Compound	Space group	Case	Theory	Remark	Result	experimental value
AsCaClZn	-	2D slab	DFT (PBEsol)	-	ionization potential 4.88 eV	-
hexagonal Fe3Mn	P6_3/mmc	(0001) surface, film 5.8 angstroms in thickness	DFT (PBEsol)	doubtful	electron work function 5.19 eV	-
orthorhombic Bi2CaSn2	Cmcm	neutral tin vacancy (site 1 of 2), 30 atoms/cell	DFT (PBEsol)	-	mean density of states in a window of roughly ±0.4 eV centred on EF 0.511 states/eV per atom	-
Y2Pt2In3	C2/m	neutral Pt vacancy, 28-atom cell	HSE06 hybrid DFT	-	mean density of states in a window of roughly ±0.4 eV centred on EF 0.513 states/eV per atom	-
Lu2Te3	R-3	(11-20) surface, 7.3 Å film	PET-OMAD-S (machine-learned potential)	-	surface energy per unit area 0.39 J/m^2	-
Rh2O3(II)-type Fe2O3	-	substitutional zinc on the iron site, 1/16 substitution	DFT (PBEsol)	doubtful	substitutional energy 0.03 eV	-
tetragonal Mo2Si	I4/mcm	substitutional tantalum on the molybdenum site, 1/16 substitution	BEEF-vdW	-	substitutional energy -0.40 eV	-
trigonal Cu2Ni	P-3m1	-	WC	-	mean density of states in a window of roughly ±0.2 eV centred on EF 0.593 states/eV per atom; ⟨vF⟩ 4.770 10⁵ m/s	-
orthorhombic B5N4P	Imm2	-	DFT (PBEsol)	-	cell volume per atom 6.9 A^3/atom	-
hexagonal N2W	P6_422	(11-20) surface, film 12.6 angstroms in thickness	r2SCAN+D3(BJ)	-	surface energy per unit area 2.82 J/m^2	-
hexagonal AsLi6Sb	P-6m2	(11-20) surface, film 9.0 angstroms in thickness	mBEEF	doubtful: it includes the strain energy of another functional's geometry	surface energy per unit area 0.54 J/m^2	-
tau4-Al3FeSi2	Pbcn	substitutional zinc on the silicon site, 1/8 substitution	DFT-LDA	-	substitutional energy 0.58 eV	-
tetragonal CoRhSi2Sr	I-4m2	-	DFT (PBEsol)	-	cell volume per atom 16.7 A^3/atom	-
CaPdAgZn	R3m	-	DFT (PBEsol)	-	cell volume per atom 20.2 A^3/atom	-
tetragonal BLaNPt	P4/nmm	-	DFT (PBEsol)	-	calculated Eg 0.00 eV	band gap = 0 eV (a metal, no gap)
monoclinic Ba6FO5	C2/m	substitutional phosphorus on the oxygen site (site 2 of 3), 1/15 substitution	DFT (PBEsol)	-	mean density of states in a window of roughly ±0.4 eV centred on EF 0.155 states/eV per atom	-
tetragonal AgPS4Zn	I-4	substitutional silicon on the phosphorus site, 1/5 substitution	BLYP	doubtful: it includes the strain energy of another functional's geometry	substitutional energy -0.69 eV	-
tetragonal Mg2Rh2Zn	P4/mbm	neutral interstitial magnesium, 40 atoms/cell	DFT (PBEsol)	-	mean density of states in a window of roughly ±0.4 eV centred on EF 0.399 states/eV per atom	-
tetragonal Mo3Nb2Ti	P4/mmm	(110) surface, film 6.7 angstroms in thickness	HSE03	-	electron work function 4.70 eV	-
trigonal K3O8V2Y	P-3m1	substitutional chlorine on the oxygen site (2-fold site), 12.5% Cl doping	DFT (PBEsol)	-	total spin moment per cell 1 μ_B; largest single-site spin moment (m_max) 0.834 μ_B	-
orthorhombic CdTe2Zn	Pmc2_1	(110) surface, film 3.8 angstroms in thickness	HSE06 hybrid DFT	-	electron affinity (EA) 3.13 eV	-
trigonal C2Sn2TiZr3	P3m1	neutral zirconium vacancy (site 2 of 3), 32 atoms/cell	r2SCAN meta-GGA	-	mean density of states in a window of roughly ±0.4 eV centred on EF 0.347 states/eV per atom	-
HfMo2O8	P-3m1	sheet, 1 layer	DFT-LDA	doubtful: it includes the strain energy of another functional's geometry	E_f -2.60 eV per atom	-
Hf2As	P31m	-	DFT (PBEsol)	-	mean density of states in a window of roughly ±0.4 eV centred on EF 0.715 states/eV per atom	-